NTi4V in Cmc21, no. 36 was studied in r2SCAN, where its electrons per atom (filled shells, Ti 3d) equals 2.9, its band centre from the Fermi level (filled shells, Ti 3d) equals -1.52 eV, its electrons per atom (filled shells, V 3d) equals 3.9, its band centre from the Fermi level (filled shells, V 3d) equals -1.33 eV, its electrons per atom (filled shells, N 2p) equals 4.2 and its band centre from the Fermi level (filled shells, N 2p) equals -5.25 eV. Within r2SCAN, La3CuAg2In3 in P-62m is found to have an electrons per atom (filled shells, La 5d) of 2.2, a band centre from the Fermi level (filled shells, La 5d) of -2.04 eV, an electrons per atom (filled shells, La 4f) of 0.2, a band centre from the Fermi level (filled shells, La 4f) of -1.50 eV, an electrons per atom (filled shells, Cu 3d) of 9.7 and a band centre from the Fermi level (filled shells, Cu 3d) of -3.11 eV. Within r2SCAN+rVV10, K4OBrCl in Cmcm is found to have an electrons per atom (filled shells, K 3p) of 6.0, a band centre from the valence band top (filled shells, K 3p) of -14.23 eV, an electrons per atom (filled shells, O 2p) of 5.4, a band centre from the valence band top (filled shells, O 2p) of -0.56 eV, an electrons per atom (filled shells, Br 4p) of 5.7 and a band centre from the valence band top (filled shells, Br 4p) of -4.11 eV. Within r2SCAN, AlMgZnZr in Pmmm, no. 47 is found to have an electrons per atom (filled shells, Zr 4d) of 3.7, a band centre from the Fermi level (filled shells, Zr 4d) of -1.64 eV, an electrons per atom (filled shells, Zn 3d) of 9.9, a band centre from the Fermi level (filled shells, Zn 3d) of -7.18 eV, an electrons per atom (filled shells, Al 3p) of 2.8 and a band centre from the Fermi level (filled shells, Al 3p) of -2.52 eV.